Calculated properties

ordered Ga0.75In0.25Sb in P3m1
functional: DFT-PBE
computed energy gap: 0.00 eV
experiment: Ga0.75In0.25Sb (alloy, F-43m): band gap 0.5 eV (polycrystal, 300 K, electrical and optical)

ordered Ta0.5Nb0.5Co3 in P4/mmm, 4 GPa
functional: DFT-PBE
computed energy gap: 0.00 eV

PtPb3Se3Te in P4/mmm
functional: RPBE
computed energy gap: 0.00 eV

zinc-blende GaSb in F-43m, -3% biaxial strain in the (111) plane
functional: DFT-PBE
computed energy gap: 0.00 eV
experiment: unstrained GaSb (zincblende, F-43m): band gap 0.67 eV (300 K)